{"compound": "Li5Ta3S10 (lithium tantalum sulfide)", "space_group": "C2/m", "method": "r2SCAN meta-GGA", "net magnetic moment μ [μB per atom]": 0.00}